* reaction Ru(C2H5)Cp(CO)2* → Ru(C2H5)Cp(CO)* + CO* on Ru(0001) precovered with 3.1 C2H5 per nm², in-plane cell area 1.59 nm²: RPBE//rev-vdW-DF2 (remark: the barrier may be too high, as the path starts above the reactants' lowest state; the reactant is unbound in this method, so this means little) activation energy from the adsorbed reactant 0.49 eV
* cyclo[CCH$_{2}$CH$_{2}$CH(O)CHCH$_{2}$CH$_{2}$CH]* + * → cyclo[CCH(O)CH$_{2}$CH$_{2}$CCHCH$_{2}$CH$_{2}$]* + H* over Rh(211): rev-vdW-DF2 (remark: this method missed its lab check) activation energy from the adsorbed reactant 0.28 eV
* the reaction MoO2Cl2* → MoOCl2* + O* on Mo(111): RPBE//rev-vdW-DF2 (remark: it probably has a faster way to split) activation energy from the adsorbed reactant 0.38 eV, transition-state energy referenced to the vapour-phase reactant -3.88 eV
* the reaction SiCl(CH3)3* → SiCl(CH3)2* + CH3* on Ir(111): optB88-vdW//rev-vdW-DF2 (remark: the same calculation in rev-vdW-DF2 missed its lab check; a lower path, on which other bonds change too, may exist) activation energy from the adsorbed reactant 1.42 eV, transition-state energy referenced to the vapour-phase reactant 0.71 eV